{"formula": "α-AlF3(01-12) plus one AlF3 unit", "case": "reaction Al(OH)3* → Al(OH)3(g) at the added Al atom (originally bonded to 5 F), simulation cell with a 1.92 nm² cross-section parallel to the surface", "xc": "r2SCAN+rVV10", "remark": "not checked against measurements; a state is an ion pair, not a neutral adsorbed molecule", "desorption energy of the volatile etch product [eV]": 4.65}